Q: What does r2SCANh give for wolframite-type magnesium tungstate (P2/c)?
A: The magnetization M is 0.00 μB per atom.

Task: estimate the r2SCAN, for the best-conducting or the mean polarisation result for KBa3Ta4O12 (Im-3m).
Answer: lowest plasmon energy ħω_p (highest-conductivity or averaged polarization) 2.11 eV